First-principles data

1. clean Cu(111) surface, surface Cu atom (bonded to 9 Cu, and to O of the adsorbate; 0.1 Å above the adsorbate-free surface's top heavy atom) beside intact adsorbed BuOH, coverage 1.14 per nm²: RPBE ΔSCF on r2SCAN+rVV10 geometries (remark: its lab check passed, but had no case like this) Cu 2p3/2 binding energy (referenced to the Fermi level, calibrated to one measured line) 932.44 eV, Cu 2p3/2 chemical shift referenced to the substrate's own Cu 2p3/2 line -0.37 eV